DFT results

Task: estimate the PBE0@PBE result for monoclinic Ga$_2$InN$_3$ in Cm (+1% (100) biaxial strain).
Answer: theoretical smallest valence-to-conduction band gap at the same k-point 2.063 eV